First-principles data

r2SCAN+rVV10 gives InH3Br6 in R-3, no. 148 a cell volume per atom of 25.7 A^3/atom.
DFT (r2SCAN) predicts that BaSn(AsO4)2 in P-3, no. 147 has a Ba 5p PDOS per atom integrated over occupied states of 6.0, a normalized first moment of the occupied Ba 5p projected density of states about the VBM of -10.25 eV, a Sn 5s PDOS per atom integrated over occupied states of 0.6, a normalized first moment of the occupied Sn 5s projected density of states about the VBM of -7.33 eV, a Sn 5p PDOS per atom integrated over occupied states of 0.9 and a normalized first moment of the occupied Sn 5p projected density of states about the VBM of -4.88 eV.
DFT (r2SCAN) gives Ho2Si4CN6 in P21/c, no. 14 a first-neighbor distance r(Si–N) of 1.72 Å, a first-neighbor distance r(Si–C) of 1.86 Å and a first-neighbor distance r(Ho–N) of 2.31 Å.
DFT (r2SCAN) gives TaFeSi in P-62m, no. 189 a tantalum 5d density of states at the Fermi energy per eV per tantalum atom of 0.51, an iron 3d density of states at the Fermi energy per eV per iron atom of 0.54 and a silicon 3p density of states at the Fermi energy per eV per silicon atom of 0.11.